## Zn2Cd4SeTe5 (P3m1), -1.5% biaxial strain in the (0001) plane
CHGNet 0.3.0 (machine-learned potential) results
remark: without LO-TO splitting
highest zone-center phonon frequency: 153 cm⁻¹

## AlGa2PSb2 (I-4m2)
DFT-LDA results
remark: without LO-TO splitting
highest zone-center phonon frequency: 360 cm⁻¹

## InGeSbSe4 (R3m), +2.25% shear strain between [11-20] and [0001]
r2SCAN+rVV10 results
remark: without LO-TO splitting
highest zone-center phonon frequency: 220 cm⁻¹

## YMgNS (R-3m)
rVV10 results
remark: without LO-TO splitting
highest zone-center phonon frequency: 472 cm⁻¹

## CoAl4 (R-3m)
PET-OMat-S (machine-learned potential) results
remark: without LO-TO splitting
highest zone-center phonon frequency: 354 cm⁻¹

## Mg3HfTi2N6 (C2/m)
DFT (PBEsol) results
remark: without LO-TO splitting
highest zone-center phonon frequency: 691 cm⁻¹

## YTlSSe (P-6m2)
PET-MAD-S 1.6 (machine-learned potential) results
remark: without LO-TO splitting
highest zone-center phonon frequency: 276 cm⁻¹

## CuSnAsTe (R3m)
DFT (PBEsol) results
remark: without LO-TO splitting
highest zone-center phonon frequency: 223 cm⁻¹